{"formula": "LaPd2Al8", "sg": "C2/m", "xc": "DFT (r2SCAN)", "elastic constant (C11) [GPa]": 164, "elastic constant (C12) [GPa]": 60.5, "elastic constant (C13) [GPa]": 66.5, "elastic constant (C22) [GPa]": 201, "elastic constant (C23) [GPa]": 50.6, "elastic constant (C33) [GPa]": 201}